Calculated properties

r2SCAN+DMFT at 600 K with a fixed double counting gives Mn2Pt2AlSi in P21/m (double counting: fixed, kelvin: 600) a magnetic ions' share of the states at the poorer edge of the gap by DMFT, taken as 0 if there is no gap or a wide band sets it of 0.00 %.